Calculated properties

At the r²SCAN level, Y₃VC₂N₂ (P6₃/mmc, hexagonal) shows a B0 of 176 GPa.
At the r²SCAN level, yuanjiangite (AuSn) shows a B0 of 86 GPa.
At the r2SCAN+rVV10 level, breithauptite (NiSb) shows a B0 of 131 GPa.
According to r2SCAN+U, La4Cu4O9 (Pm) has a B0 of 100 GPa.
According to r²SCAN, alpha-quartz GeO₂ has a B0 of 41 GPa. Experimentally, GeO2 (P3121) has a bulk modulus of 26.5 GPa (quartz structure, isothermal, fitted pressure derivative 16.8, static compression).
At the r²SCAN level, TiNb5Mn9Sn4Ge (I-4) shows a B0 of 115 GPa.
According to r²SCAN, TaOsC (P3, trigonal) has a B0 of 359 GPa.
At the r2SCAN+U level, Mg₃V₇Si₅O₂₀ (C2/m, monoclinic) shows a B0 of 199 GPa.